DFT results

At the HSE06 on r2SCAN+rVV10 geometries level, the 180° domain wall on (10-10) in R3c LiNbO<sub>3</sub> (X-oriented 180° domain wall, biaxially strained by -1% transverse to the polar axis) (remark: not checked against measurements; the cell's two walls differ) shows an E<sub>a</sub> for one-step motion of the whole domain wall, per unit area of 22.9 mJ/m².
At the r2SCAN level, carborundum (F-43m) (biaxial tension, ε<sub>xx</sub> = ε<sub>yy</sub>, σ<sub>zz</sub> = 0, z ⊥ (100)) shows a relative volume change at 12% biaxial strain of 14.7 %, a relative volume change at 14% biaxial strain of 17.0 %, a relative volume change at 16% biaxial strain of 19.3 %, a relative volume change at 18% biaxial strain of 21.7 %, a relative volume change at 20% biaxial strain of 23.5 % and a relative volume change at 22% biaxial strain of 24.7 %.
At the r2SCAN+rVV10 level, europium-doped HfO<sub>2</sub>, antipolar orthorhombic phase (Pbca), 18.8% of cation sites doped, 4.69% of oxygen sites vacant as compensation (zero pressure, one Hf<sub>26</sub>Eu<sub>6</sub>O<sub>61</sub> SQS) (remark: a more distorted form of the stress-free antipolar phase is lower) shows a Eu effective coordination number of 6.9, an average bond distance of Eu to its bonded neighbors of 2.347 angstrom, a Hf effective coordination number of 6.5, an average bond distance of Hf to its bonded neighbors of 2.125 angstrom, an O effective coordination number of 3.3 and an average bond distance of O to its bonded neighbors of 2.147 angstrom.
At the TASK level, an O vacancy decorated with 2 H near the interface of amorphous HfO<sub>2</sub> on amorphous SiO<sub>2</sub> (model no. 2) (d<sub>int</sub> = 0.3 Å (in a-HfO<sub>2</sub>, from interface #1)) (remark: one site in one model; a metastable level in HSE06; the passivant doesn't stay bonded at the defect; includes a wider rearrangement of the stack; an unsure charge correction; its depth differs with its charge; the same calculation in HSE06 missed its lab check) shows a (+3/+2) charge transition level above the VBM of amorphous HfO<sub>2</sub> of 0.52 eV.
According to rev-vdW-DF2, CH<sub>3</sub>CH(CH<sub>3</sub>)OH adsorbed on Cl-precovered Mo(110) with 8.0 Cl atoms per nm² (supercell area of 1.12 nm²) (remark: this method missed its lab check on clean surfaces; the layer rearranges into a higher form than its reference, and a lower one may exist) has an adsorbate binding energy (negative = attractive) of -0.47 eV and an E<sub>ads</sub> − E<sub>ads</sub>(clean surface), positive if weaker of 0.56 eV.
At the optB88-vdW//rev-vdW-DF2 level, the step CH<sub>3</sub>CH<sub>2</sub>I* → C<sub>2</sub>H<sub>5</sub>* + I* on DMPD-precovered Ru(0001) (1.3 DMPD/nm²) (1.59 nm² cell, dmpd: 2,4-dimethylpentadienyl) (remark: the same calculation in rev-vdW-DF2 missed its lab check on clean surfaces' barriers; any barrier to entering the layer is left out; further bonds break past the saddle) shows an E<sub>TS</sub> − E(gas-phase reactant) of -1.11 eV.
At the r2SCAN level, S-doped GaSb (F-43m, 6.25% of Sb sites substituted, 1.1×10²¹ cm⁻³) (neutral dopants in a periodic supercell, lattice constants fixed at the undoped r2SCAN+rVV10 values, without SOC) (remark: the same calculation in HSE06 missed its lab check; the sampled k-points may miss some valleys) shows an increase in the absorption threshold energy on adding the same number of electrons to the undoped host in jellium of 0.699 eV, an electron optical mass in the jellium-doped pure host at equal carrier density of 0.204 m0 and an unscreened plasma energy E<sub>p</sub> of the undoped host with an equal conduction-electron density on a uniform positive background of 2.73 eV.
According to PBEsol, the band of the antisymmetric C-H stretch of CH3 bonded to Al (2 modes per cell) at the reacting site before the step O-AlMe(OiPr)* + H2O → O-Al(OH)(OiPr)* + CH4 (earlier: AlMe2(OiPr) monomer binds at O-H and loses Me as CH4) on amorphous InGaZnO<sub>4</sub> with 6.9 OH/nm² (1.2 nm² surface cell) (remark: not checked against measurements; one small patch, and a learned potential made the glass; rough, from few k-points) has an in-plane IR intensity per cell (x + y) of 25 km/mol.
According to PBEsol, vacancy-mediated diffusion of substitutional W paired with a vacancy on the Al sublattice along the Σ3 (111)[1-10] symmetric tilt boundary of CsCl-type IrAl (remark: not checked against measurements) has a defect segregation energy with respect to bulk IrAl (negative = bound) of -0.78 eV.
At the PBEsol level, the band of the O-H stretch of weakly hydrogen-bonded OH bonded to Si (the higher in wavenumber of 2 such; 2 modes per cell) at the reacting site before the step Mo(CO)6 → Mo(CO)5* + CO on hydroxylated α-cristobalite SiO<sub>2</sub>(101) (single silanols, 4.9 OH/nm²) (1.6 nm² surface cell) (remark: not checked against measurements; rough, from few k-points) shows an in-plane IR intensity per cell (x + y) of 810 km/mol.
At the r2SCAN+rVV10 level, ferroelectric orthorhombic (Pca2_1) Hf<sub>0.5</sub>Zr<sub>0.5</sub>O<sub>2</sub>(001) sandwiched between RuAl(110) electrodes under short-circuit conditions (8 cation planes thick, ordered alloy, CsCl-type RuAl strained to fit the film, abrupt single-domain model, polarization counted from cubic fluorite, with 1/2 F added for each outermost cation at its top interface, polarized toward the top interface, at the interface that the polarization points away from) (remark: not checked against measurements) shows a distance between the film's outermost cation plane and the first electrode plane of 2.74 angstrom, a buckling of the first electrode layer of 0.27 angstrom, an areal Bader charge density of the nearer half of the electrode of 4.06 e/nm², a ⟨q<sub>Bader</sub>⟩ of the film's outermost O atoms of -1.39 e and a height of the film's outermost O atom relative to its last cation plane of 1.58 angstrom.
At the r2SCAN+rVV10 level, an m-HfO<sub>2</sub> (-111) slab in vacuum (P21/c, 6 cation layers) (bare, doped with 1 La for Hf and 1 interstitial H per 44 Å² cell, dopants in the middle layers) (remark: not checked against measurements) shows a dopant-induced mean bond-vector change of cation layer 1 (counted from each surface and averaged over both faces) of 0.02 angstrom, a dopant-induced mean bond-vector change of cation layer 2 (counted from each surface and averaged over both faces) of 0.04 angstrom and a dopant-induced mean bond-vector change of cation layer 3 (counted from each surface and averaged over both faces) of 0.19 angstrom.
At the r2SCAN+rVV10//rev-vdW-DF2 level, the reaction Si2H6* → SiH3SiH2* + H* on Si-terminated MnP-type RhSi(011) (axes b < a < c) precovered with 4.4 CH2CHCH2 per nm² (supercell area of 1.58 nm²) (remark: the same calculation in rev-vdW-DF2 missed its lab check on clean surfaces' barriers; the barrier may be too high, as the path starts above the reactants' lowest state; the layer rearranges into a higher form than its reference, and a lower one may exist; the saddle is mainly another motion than the bond's breaking) shows an E<sub>TS</sub> − E(gas-phase reactant) of 0.66 eV.
At the DD-PBE0 + transition-state theory with r2SCAN prefactors level, H at an interstitial site in amorphous In-Mg oxide (In:Mg = 5:1 at. ratio) (145-atom cell, configuration 5) (remark: a learned potential made the glass; the activation energy is too high, to judge by measurements on In-Ga-Zn oxides) shows a diffusion activation energy of the defect (charge state +1, 100–400 °C) of 0.90 eV and a log₁₀(D₀ / cm² s⁻¹) for charge state +1, 100–400 °C of -2.6.
At the HSE06 level, V_O in amorphous In-Ga-Zn-O (In:Ga:Zn = 2:1:2 at. ratio) (mean over 5 sites with 2 In + 1 Ga + 1 Zn around the O site, Fermi level at the conduction band minimum, against ½O2) (remark: a learned potential made the glass; not checked against measurements) shows an energy required to form the defect in charge state +2 of 2.62 eV.
According to r2SCAN with semicore states, an O atom (bonded to 2 Ga and 1 Zn at 1.81 to 1.91 Å) in amorphous In-Ga-Zn oxide (In:Ga:Zn = 1:4:1) (defect-free, quenched sample 4) (remark: such values missed their lab check; a learned potential made the glass) has an electric quadrupole coupling constant C_Q of the O-17 nucleus of 6.05 MHz.